Calculated properties

- Si(110) with H termination away from the reaction site, reaction GeCl4(g) → GeCl3* + Cl* (dissociative adsorption) at two bonded surface atoms (bare Si and bare Si), 1.25 nm² supercell: transition-state theory on rev-vdW-DF2//r2SCAN+rVV10 (remark: r2SCAN+rVV10 missed its lab check on barriers) log₁₀ of the rate of crossing the barrier from the gas, per free site, in s⁻¹, at p = 1 Torr and T = 400 °C 3.4, log₁₀ of the rate of crossing the barrier from the gas, per free site, in s⁻¹, at p = 1 Torr and T = 600 °C 3.0, log₁₀ of the rate of crossing the barrier from the gas, per free site, in s⁻¹, at p = 1 Torr and T = 800 °C 2.8, log₁₀ of the rate of crossing the barrier from the gas, per free site, in s⁻¹, at p = 1 Torr and T = 1000 °C 2.8, log10 k (s⁻¹) for barrier crossing from the adsorbed state, 400 °C 11.9, log10 k (s⁻¹) for barrier crossing from the adsorbed state, 600 °C 11.9
- α-cristobalite SiO2(101) with a single-silanol density of 4.9 × 10^14 cm⁻², etch step (*O)2(*S)SiF + H2O(g) → (*O)(*S)SiF(OH) + *OH (H2O breaking the Si-O back bond; S in place of one of the site's O neighbours), 1.63 nm² supercell: transition-state theory on ωB97M-V//r2SCAN+rVV10 with a CCSD(T) cluster correction (remark: r2SCAN+rVV10 missed its lab check on barriers) log10 of the rate per vacant site in s⁻¹ for barrier crossing from the gas phase, 1 Torr and 25 °C -21.8, log10 of the rate per vacant site in s⁻¹ for barrier crossing from the gas phase, 1 Torr and 250 °C -11.7, log10 of the rate per vacant site in s⁻¹ for barrier crossing from the gas phase, 1 Torr and 600 °C -6.2, log10 k (k in s⁻¹) at 25 °C, starting from the adsorbed state -20.7, log10 k (k in s⁻¹) at 250 °C, starting from the adsorbed state -6.8, log10 k (k in s⁻¹) at 600 °C, starting from the adsorbed state 0.6
- Ge(100)-2×1 with both atoms of every dimer capped by a single H, reaction Ge-H* + TiCl4 → Ge-TiCl3* + HCl (ligand exchange on a hydrogen-ended surface), 1.28 nm² supercell: transition-state theory on rev-vdW-DF2//r2SCAN+rVV10 (remark: not checked against measurements) log₁₀ of the rate of crossing the barrier from the gas, per free site, in s⁻¹, at p = 1 Torr and T = 100 °C -10.5, log₁₀ of the rate of crossing the barrier from the gas, per free site, in s⁻¹, at p = 1 Torr and T = 200 °C -7.9, log₁₀ of the rate of crossing the barrier from the gas, per free site, in s⁻¹, at p = 1 Torr and T = 300 °C -6.2, log₁₀ of the rate of crossing the barrier from the gas, per free site, in s⁻¹, at p = 1 Torr and T = 400 °C -5.0, log10 k (s⁻¹) for barrier crossing from the adsorbed state, 100 °C -3.4, log10 k (s⁻¹) for barrier crossing from the adsorbed state, 200 °C 0.0
- GaN(10-10) with each surface Ga terminated by one F and each surface N by one H, etch step *NH + HBr(g) → Br (on 1 Ga) + *NH-H (HBr splitting its H-Br bond), cell area 0.99 nm²: transition-state theory on RPBE//r2SCAN+rVV10 (remark: not checked against measurements) base-10 logarithm of the reaction rate in s⁻¹ per unoccupied site, starting from the gaseous reactant at 1 Torr and 25 °C -33.5, base-10 logarithm of the reaction rate in s⁻¹ per unoccupied site, starting from the gaseous reactant at 1 Torr and 250 °C -18.1, base-10 logarithm of the reaction rate in s⁻¹ per unoccupied site, starting from the gaseous reactant at 1 Torr and 600 °C -9.8